formula & system & functional & remark & result \\
\hline
silanol-terminated (101) alpha-cristobalite SiO$_2$ with 4.9 Q³ Si-OH sites per nm² & ordered monolayer of the silanetriol C11H26O3Si (O-H* + R-Si(OH)3 → O-Si(OH)2R* + H2O, R = undecyl), 4.9 molecules per nm², 2 per cell & rev-vdW-DF2 & this kind of calculation missed its lab check; such changes were mostly too negative; the silanes aren't cross-linked & work function shift ΔΦ on coating (vacuum-level step, excluding band bending) -0.11 eV \\
bare Co(0001) surface & ordered monolayer of the amine C18H39N (R-NH2 → RNH2*, R = octadecyl), 5.44 molecules per nm², 2 per cell & rev-vdW-DF2 & this kind of calculation missed its lab check; such changes were mostly too negative & work function shift relative to the uncoated surface -3.24 eV \\
pristine α-Al$_2$O$_3$(0001) & ordered monolayer of the amine C18H39N (R-NH2 → RNH2*, R = octadecyl), 5.11 molecules per nm², 1 per cell & BEEF-vdW on rev-vdW-DF2 geometries & this kind of calculation missed its lab check; such changes were mostly too negative & work function shift ΔΦ on coating (vacuum-level step, excluding band bending) -3.64 eV \\
bare Au(111) & ordered monolayer of the thiol C18H38S (R-SH → RS* + ½ H2, R = octadecyl), 4.58 molecules per nm², 1 per cell & BEEF-vdW on rev-vdW-DF2 geometries & this kind of calculation missed its lab check; without the metal adatoms that real thiolates bind; such changes were mostly too negative; without the herringbone reconstruction & work function shift relative to the uncoated surface -1.21 eV \\
bare Ir(111) surface & ordered monolayer of the thiol C4H10S (R-SH → RS* + ½ H2, R = butyl), 4.49 molecules per nm², 2 per cell & optB88-vdW on rev-vdW-DF2 geometries & this kind of calculation missed its lab check; such changes were mostly too negative; noisy by about 0.05 eV & work function shift relative to the uncoated surface -2.06 eV \\
bare rutile SnO2(110) & ordered monolayer of the thiol C8H18S (R-SH → RS* + H*, R = octyl, H* on a surface anion), 3.11 molecules per nm², 2 per cell & r2SCAN+rVV10 on rev-vdW-DF2 geometries & this kind of calculation missed its lab check; sensitive to the slab's thickness; such changes were mostly too negative & work function shift ΔΦ on coating (vacuum-level step, excluding band bending) -1.39 eV \\
bare W(110) & ordered monolayer of the phosphonic acid C11H25O3P (R-PO(OH)2 → RPO3H* + ½ H2, R = undecyl), 4.04 molecules per nm², 2 per cell & BEEF-vdW on rev-vdW-DF2 geometries & this kind of calculation missed its lab check; such changes were mostly too negative & work function shift relative to the uncoated surface -2.68 eV \\
bare Ni(111) surface & ordered monolayer of the thiol C4H10S (R-SH → RS* + ½ H2, R = butyl), 4.81 molecules per nm², 1 per cell & rev-vdW-DF2 & this kind of calculation missed its lab check; such changes were mostly too negative & work function shift relative to the uncoated surface -1.67 eV \\